PET-OMat-S (machine-learned potential) predicts that a 2D form of vanadium disulfide (on the lattice of TaS2) has a min. optical phonon freq. at Γ (imag. as negative) of 109.6 cm⁻¹.